DFT results

Task: estimate the GGA-PBEsol result for a single Al adatom on monolayer h-BN under 3% of biaxial tension (remark: the same calculation in r2SCAN+rVV10 missed its lab check on barriers).
Answer: E_d (hopping, easiest direction) 0.075 eV

Q: What does RPBE give for an isolated Ag adatom on V(110) (remark: the same calculation in r2SCAN+rVV10 missed its lab check on barriers; the slab's magnetism may be an artefact)?
A: The E_d (hopping, easiest direction) is 0.160 eV.

Task: estimate the HSE06//r²SCAN+rVV10 result for a single Ga adatom on monolayer 1T-HfS2 (remark: the same calculation in r2SCAN+rVV10 missed its lab check on barriers; the program warned about an electronic state; may depend on the cell and k-mesh).
Answer: E_d (hopping, easiest direction) 0.114 eV

Task: estimate the RPBE result for an isolated Co atom on Cu(100) precovered with 1/4 monolayer of C (remark: not checked against measurements; the added element's arrangement is assumed).
Answer: E_d (hopping, easiest direction) 0.508 eV